DFT results

An In atom (neighbours O at 2.12, 2.15, 2.17, 2.25 and 2.43 Å; H at 1.91 Å; nearest metal Zn at 3.01 Å; 1.91 Å from the defect) at an O vacancy holding two H (charge 0; as two H on metals; the missing O was bonded to 2 In and 1 Ga; nearest metals Ga at 1.7 Å, In at 2.0 Å, In at 2.4 Å, Ga at 3.3 Å and Zn at 3.8 Å) in amorphous InGaZnO4 with a low mass density of 4.75 g cm⁻³ was studied in LAK ΔSCF on r2SCAN geometries (remark: not checked against measurements; a learned potential made the glass), where its core-level In 3d binding-energy shift (relative to its element's mean in the defect-free film) equals -0.12 eV.
An In atom (neighbours O at 2.12, 2.30, 2.30, 2.35 and 2.35 Å; H at 1.74 Å; nearest metal In at 3.01 Å; 1.74 Å from the defect) at interstitial H (charge -1; as H on metal; nearest metals In at 1.7 Å, In at 2.1 Å, In at 3.1 Å, In at 3.5 Å and Ga at 4.0 Å) in amorphous In-Ga-Zn-O (In:Ga:Zn = 3:1:1) was studied in HSE06 ΔSCF on r2SCAN geometries (remark: not checked against measurements; a learned potential made the glass; usually not the lowest form at this charge; includes a lasting rearrangement of the glass; without the cell's charged background, about 0.2 eV higher per unit of positive charge), where its core-level In 3d binding-energy shift (relative to its element's mean in the defect-free film) equals -0.01 eV.
An In atom (with a share of the trapped electrons; neighbours O at 2.18, 2.21, 2.27, 2.29 and 2.33 Å; nearest metal In at 2.88 Å; 3.69 Å from the defect) at interstitial H (charge -1; as a hydroxyl; nearest metals Zn at 2.3 Å, Zn at 2.5 Å, In at 2.8 Å, In at 2.8 Å and Zn at 2.9 Å) in amorphous In-Ga-Zn oxide (In:Ga:Zn = 3:1:2) was studied in HSE06 ΔSCF on r2SCAN geometries (remark: not checked against measurements; a learned potential made the glass; it may ionize in a larger cell; metals trap two of the electrons, and in HSE06 such forms are almost never as stable as charge +1; without the cell's charged background, about 0.2 eV higher per unit of positive charge), where its core-level In 3d binding-energy shift (relative to its element's mean in the defect-free film) equals -0.83 eV.
An In atom (with a share of the trapped electrons; neighbours O at 2.16, 2.23, 2.37 and 2.38 Å; nearest metal In at 2.97 Å; 3.39 Å from the defect) at interstitial H (charge -1; as a hydroxyl; nearest metals In at 2.4 Å, Zn at 2.6 Å, In at 2.8 Å, In at 2.8 Å and In at 3.1 Å) in amorphous In-Ga-Zn-O (In:Ga:Zn = 4:1:1) was studied in LAK ΔSCF on r2SCAN geometries (remark: not checked against measurements; a learned potential made the glass; metals trap two of the electrons, and in HSE06 such forms are almost never as stable as charge +1; includes a lasting rearrangement of the glass; without the cell's charged background, about 0.2 eV higher per unit of positive charge), where its core-level In 3d binding-energy shift (relative to its element's mean in the defect-free film) equals -0.27 eV.
Within LAK ΔSCF on r2SCAN geometries, an In atom (neighbours O at 2.05, 2.07, 2.14, 2.17 and 2.32 Å; nearest metal Ga at 3.02 Å; 2.72 Å from the defect) at interstitial H (charge +1; as a hydroxyl; nearest metals Zn at 2.3 Å, Zn at 2.4 Å, In at 2.7 Å, In at 2.8 Å and Ga at 2.9 Å) in amorphous In-Ga-Zn-O (In:Ga:Zn = 4:2:3) (remark: not checked against measurements; a learned potential made the glass; the structure isn't a minimum in HSE06; includes a lasting rearrangement of the glass; without the cell's charged background, about 0.2 eV higher per unit of positive charge) is found to have a core-level In 3d binding-energy shift (relative to its element's mean in the defect-free film) of 0.31 eV.
Within LAK ΔSCF on r2SCAN geometries, an In atom (with a share of the trapped electrons; neighbours O at 2.15, 2.15, 2.16, 2.30 and 2.44 Å; nearest metal In at 3.12 Å; 4.74 Å from the defect) at interstitial H (charge -1; as a hydroxyl; nearest metals In at 2.6 Å, In at 2.6 Å, In at 3.2 Å, Ga at 3.2 Å and In at 3.3 Å) in amorphous In-Ga oxide (In:Ga = 3:1) (remark: not checked against measurements; a learned potential made the glass; it may ionize in a larger cell; metals trap two of the electrons, and in HSE06 such forms are almost never as stable as charge +1; without the cell's charged background, about 0.2 eV higher per unit of positive charge) is found to have a core-level In 3d binding-energy shift (relative to its element's mean in the defect-free film) of -0.46 eV.
Within r2SCAN ΔSCF, an In atom (with a share of the trapped electrons; neighbours O at 2.14, 2.18, 2.19, 2.22 and 2.38 Å; nearest metal Ga at 2.68 Å; 1.9 Å from the defect) at an O vacancy (charge 0; the missing O was bonded to 2 In and 2 Ga; nearest metals Ga at 1.5 Å, In at 1.9 Å, In at 2.3 Å, Ga at 2.5 Å and Ga at 3.4 Å) in amorphous In-Ga-O with In:Ga = 1:2 (remark: not checked against measurements; a learned potential made the glass) is found to have a core-level In 3d binding-energy shift (relative to its element's mean in the defect-free film) of -0.64 eV.
Within r2SCAN ΔSCF, an In atom (with a share of the trapped electrons; neighbours O at 2.23, 2.26, 2.33 and 2.43 Å; nearest metal Zn at 2.97 Å; 3.5 Å from the defect) at interstitial H (charge -1; as a hydroxyl; nearest metals Zn at 2.5 Å, Zn at 2.6 Å, In at 2.7 Å, Ga at 3.0 Å and Zn at 3.0 Å) in amorphous In-Ga-Zn-O (In:Ga:Zn = 1:3:6) (remark: not checked against measurements; a learned potential made the glass; it may ionize in a larger cell; metals trap two of the electrons, and in HSE06 such forms are almost never as stable as charge +1; includes a lasting rearrangement of the glass; without the cell's charged background, about 0.2 eV higher per unit of positive charge) is found to have a core-level In 3d binding-energy shift (relative to its element's mean in the defect-free film) of -1.02 eV.
An In atom (bonded to 5 O at 2.19 to 2.35 Å and 1 Ga at 2.96 Å; 1.9 Å from the defect's centre; 4.7 Å into the amorphous InGaZnO4 from the interface) at an O vacancy (charge 0; 6.5 Å into the amorphous InGaZnO4 from the interface) in a stack of amorphous HfO2 on amorphous InGaZnO4 was studied in r2SCAN ΔSCF on HSE06 geometries (remark: atoms' shifts narrowly missed their lab check; one small model of the interface), where its core-level In 3d binding-energy shift (relative to the mean line inside the amorphous InGaZnO4 without the defect) equals -0.05 eV.
Within r2SCAN ΔSCF, an In atom (neighbours O at 2.07, 2.22, 2.25, 2.26 and 2.31 Å; H at 1.88 Å; nearest metal Ga at 2.97 Å; 1.88 Å from the defect) at an O vacancy holding one H (charge -1; as H on metal; the missing O was bonded to 2 In and 1 Ga; nearest metals Ga at 1.6 Å, In at 1.9 Å, In at 2.3 Å, In at 3.2 Å and Zn at 3.3 Å) in amorphous In-Ga-Zn-O (In:Ga:Zn = 1:2:1) (remark: not checked against measurements; a learned potential made the glass; metals trap two of the electrons, and in HSE06 such forms are almost never as stable as charge +1; without the cell's charged background, about 0.2 eV higher per unit of positive charge) is found to have a core-level In 3d binding-energy shift (relative to its element's mean in the defect-free film) of 0.10 eV.
Within HSE06 ΔSCF on r2SCAN geometries, an In atom (neighbours O at 2.02, 2.08, 2.13, 2.14 and 2.28 Å; nearest metal Zn at 3.03 Å; 2.6 Å from the defect) at an O vacancy (charge +2; the missing O was bonded to 4 In; nearest metals In at 2.3 Å, In at 2.5 Å, In at 2.6 Å, In at 2.7 Å and Zn at 3.2 Å) in amorphous In-Zn oxide (In:Zn = 5:1) (remark: not checked against measurements; a learned potential made the glass; without the cell's charged background, about 0.2 eV higher per unit of positive charge) is found to have a core-level In 3d binding-energy shift (relative to its element's mean in the defect-free film) of -0.06 eV.
An In atom (with a share of the trapped electrons; neighbours O at 2.19, 2.21, 2.32, 2.36 and 2.38 Å; nearest metal In at 2.89 Å; 3.18 Å from the defect) at interstitial H (charge -1; as a hydroxyl; nearest metals In at 2.7 Å, In at 2.7 Å, In at 2.8 Å, In at 3.0 Å and In at 3.1 Å) in amorphous In2O3 was studied in HSE06 ΔSCF on r2SCAN geometries (remark: not checked against measurements; a learned potential made the glass; it may ionize in a larger cell; metals trap two of the electrons, and in HSE06 such forms are almost never as stable as charge +1; without the cell's charged background, about 0.2 eV higher per unit of positive charge), where its core-level In 3d binding-energy shift (relative to its element's mean in the defect-free film) equals -0.30 eV.
An In atom (with a share of the trapped electrons; neighbours O at 2.10, 2.25, 2.33 and 2.40 Å; nearest metal In at 2.82 Å; 2.94 Å from the defect) at interstitial H (charge -1; as a hydroxyl; nearest metals In at 2.6 Å, In at 2.7 Å, In at 2.9 Å, In at 2.9 Å and Ga at 3.2 Å) in amorphous In-Ga-Zn oxide (In:Ga:Zn = 3:2:1) was studied in HSE06 ΔSCF on r2SCAN geometries (remark: not checked against measurements; a learned potential made the glass; it may ionize in a larger cell; metals trap two of the electrons, and in HSE06 such forms are almost never as stable as charge +1; without the cell's charged background, about 0.2 eV higher per unit of positive charge), where its core-level In 3d binding-energy shift (relative to its element's mean in the defect-free film) equals -0.25 eV.